DFT results

Mg₄Hg₂SeTe₅ (P3m1, No. 156), +1.6% [112̄0] uniaxial strain, lateral dimensions fixed; DFT (r2SCAN); mean nearest-neighbour distance 2.767 Å; shortest center-to-vertex distance in the Te coordination polyhedron 2.797 Å; longest Te–X distance (X = first-shell neighbor) 2.855 Å